Calculated properties

1. pyrochlore calcium pyroantimonate: HSEsol ΔEf -2.25 eV/atom
2. GdAs31Te16Se32 (space group Cm, #8): r2SCAN+rVV10 ΔEf -0.14 eV/atom
3. Ba4(CN2)2N (space group C2/m): r2SCAN+rVV10 ΔEf -0.74 eV/atom
4. ZnB3N3Te (space group P-3, #147): r2SCAN ΔEf -1.15 eV/atom
5. TlNdS2 (space group R-3m, #166): r2SCAN+rVV10 ΔEf -1.68 eV/atom
6. Ba5Sc2NbO9Br2 (space group P4mm): r2SCAN ΔEf -3.17 eV/atom
7. Fe2Pt (space group C2/m, #12): r2SCAN ΔEf -0.21 eV/atom
8. Y2CoCuGa2 (space group Pmc21, #26): r2SCAN ΔEf -0.51 eV/atom
9. Na2Ti2SbO3(PO4)3 (space group P-1): r2SCAN ΔEf -2.53 eV/atom
10. NaLiCa2Lu2Si2O8F4 (space group I41/acd, #142): r2SCAN ΔEf -3.49 eV/atom
11. Na6Bi2O (space group R-3): r2SCAN+rVV10 ΔEf -0.67 eV/atom
12. Cs2Cu2MgZnTe4 (space group C222): HSEsol ΔEf -0.81 eV/atom
13. Nb7Ge2C6 (space group R-3m): r2SCAN ΔEf -0.55 eV/atom
14. GeSi5 (space group Cmc21, #36): HSE06+D3 ΔEf 0.02 eV/atom
15. ScSbO3 (space group R3m): HSE06 ΔEf -2.44 eV/atom
16. Zn3CoSe4 (space group I-42m, #121): r2SCAN ΔEf -0.70 eV/atom